Computed values

r²SCAN+rVV10 run on otherwise clean Si(001)-2×1 with an in-plane strain of −1.5%, reaction SiH2* → SiH* + H* (decomposition of an adsorbed fragment; the group's H moves to a surface Si atom that is bonded to its site) bridging neighbouring atoms of two dimers in one row (Si and Si), 2.29 nm² slab cell (remark: a state with two lone dangling bonds may have a lower, spin-polarized form; its electronic state is in doubt) finished: H-Si bond length of the newly formed bond in the product = 1.49 angstrom
r²SCAN+rVV10 run on Si0.5Ge0.5(100)(2×1) at 1 ML Cl coverage (one Cl on each dimer atom), reaction Cl* + Ge2H6 → H* + GeH2(GeH3)Cl, lateral cell area: 1.22 nm² (remark: one random arrangement of the alloy) finished: length of the new H-Si bond in the product = 1.49 angstrom
r²SCAN+rVV10 run on otherwise H-covered 4H-SiC(11-20), reaction H2(g) + Cl* → H* + HCl(g) (exchange with a surface group; the two bonds swap partners) at a surface Si atom, a neighbouring C bears H, 1.07 nm² cell finished: H-Si bond length of the newly formed bond in the product = 1.49 angstrom